Calculations on cleavage through a sheet of Re on Co sites in the (111) plane of CoSi2 in Fm-3m (fluorite-type structure, 2.05 Re per nm² or 1 per 4 primitive cells of the plane, neutral cell, cut between atomic planes 1.53 Å apart, with Si outermost on both sides) with r2SCAN meta-GGA yield a rigid-body separation energy E$_{sep}$ at a crack opening of 0.25 Å of 0.393 J/m², a rigid-body separation energy E$_{sep}$ at a crack opening of 0.45 Å of 0.960 J/m², a rigid-body separation energy E$_{sep}$ at a crack opening of 0.65 Å of 1.524 J/m², a rigid-body separation energy E$_{sep}$ at a crack opening of 0.9 Å of 2.113 J/m², a rigid-body separation energy E$_{sep}$ at a crack opening of 1.4 Å of 2.824 J/m² and a rigid-body separation energy E$_{sep}$ at a crack opening of 2.2 Å of 3.148 J/m².
Calculations on cleavage along the (0001) plane of Sb (antimony) in R$\bar{3}$m (A7 structure, cut between atomic planes 2.37 Å apart) with r2SCAN meta-GGA yield a rigid-body separation energy E$_{sep}$ at a crack opening of 0.15 Å of 0.008 J/m², a rigid-body separation energy E$_{sep}$ at a crack opening of 0.3 Å of 0.025 J/m², a rigid-body separation energy E$_{sep}$ at a crack opening of 0.45 Å of 0.048 J/m², a rigid-body separation energy E$_{sep}$ at a crack opening of 0.6 Å of 0.071 J/m², a rigid-body separation energy E$_{sep}$ at a crack opening of 0.73 Å of 0.091 J/m² and a rigid-body separation energy E$_{sep}$ at a crack opening of 0.8 Å of 0.101 J/m².
Calculations on (100) cleavage with Zn replacing Mo atoms at the fracture plane in Mo (molybdenum) in Im$\bar{3}$m (2.52 Zn per nm² or 1 per 4 primitive cells of the plane, neutral cell, cut between atomic planes 1.58 Å apart) with r2SCAN meta-GGA (remark: r2SCAN probably overstates the clean faces' magnetism) yield a rigid-body separation energy E$_{sep}$ at a crack opening of 0.25 Å of 0.393 J/m², a rigid-body separation energy E$_{sep}$ at a crack opening of 0.45 Å of 1.056 J/m², a rigid-body separation energy E$_{sep}$ at a crack opening of 0.65 Å of 1.828 J/m², a rigid-body separation energy E$_{sep}$ at a crack opening of 0.9 Å of 2.779 J/m², a rigid-body separation energy E$_{sep}$ at a crack opening of 1.4 Å of 4.305 J/m² and a rigid-body separation energy E$_{sep}$ at a crack opening of 2.2 Å of 5.664 J/m².
Calculations on cleavage along the (111) plane of ZnSe (zinc selenide) in F$\bar{4}$3m (cut between atomic planes 2.45 Å apart, with Zn outermost on one side and Se on the other) with r2SCAN meta-GGA yield a rigid-body separation energy E$_{sep}$ at a crack opening of 0.15 Å of 0.063 J/m², a rigid-body separation energy E$_{sep}$ at a crack opening of 0.3 Å of 0.211 J/m², a rigid-body separation energy E$_{sep}$ at a crack opening of 0.45 Å of 0.400 J/m², a rigid-body separation energy E$_{sep}$ at a crack opening of 0.6 Å of 0.604 J/m², a rigid-body separation energy E$_{sep}$ at a crack opening of 0.8 Å of 0.877 J/m² and a rigid-body separation energy E$_{sep}$ at a crack opening of 1.05 Å of 1.196 J/m².